First-principles data

Compound & Space group & Method & Calculated band gap [eV] \\
\hline
Hf2Zr2CN3 & P3m1 & PBEsol & 0.00 \\